Calculated properties

Crystal & Space group & Case & Functional & Remark & Result \\
\hline
CsCl-type FeTi & - & - & r2SCAN & without LO-TO splitting & highest Γ-point phonon frequency 260 cm^-1 \\
GaB$_{2}$As$_{3}$ & Imm2, No. 44 & - & GW (G0W0@PBEsol) & - & calculated E$_{g}$ (direct) 1.377 eV \\
GeV$_{3}$C$_{3}$Sn & Pmm2, No. 25 & - & PBEsol & - & density of states within about 0.2 eV of the Fermi energy 0.540 states/eV per atom \\
ZrHf$_{2}$SiO$_{8}$ & P2, No. 3 & same cell size and shape as Hf$_{2}$ZrTiO$_{8}$ & r2SCAN & - & m$_{e}$* 1.07 m0 \\